Computed values

We ran HSE06 hybrid DFT on rhombohedral Li2LaNpO6 (space group R-3, no. 148) and found that its calculated energy band gap is 3.2 eV.
We ran HSE06 hybrid DFT on monoclinic Bi2TeSeI2 (space group Pm, no. 6) and found that its calculated energy band gap is 1.8 eV.
When K2SrCu3F12 (space group R-3m) is calculated with HSE06 hybrid DFT, the calculated energy band gap is 0.0 eV.
We ran HSE06 hybrid DFT on orthorhombic CeCd3As3 (space group Cmcm, no. 63) and found that its calculated energy band gap is 1.1 eV.